Crystal; Space group; experimental value; Theory; Calculated energy gap [eV]
InGaO2; P3m1; -; DFT (r2SCAN); 0.00
alpha-quartz SiO₂; P3₂21, #154; band gap = 9.0 eV (quartz, approximate); DFT (r2SCAN); 6.23
Ba₂TiRuO₆ (barium titanium ruthenium oxide); Pmm2, #25; -; DFT (LDA); 0.00
FeO (iron oxide); I4̄m2, #119; -; WC; 0.00